{"compound": "60 nm P-doped Si layer (1×10²¹ cm⁻³) on a substrate doped with B (2×10¹⁸ cm⁻³) after annealing at 1250 °C for 0.001 s with the interstitial concentration scaled by a factor of 0.55", "method": "VASP (r2SCAN) with the Fermi model", "sheet resistance R_sq [Ω/sq]": 83.0, "active surface doping concentration [10¹⁹ cm⁻³]": 32.2}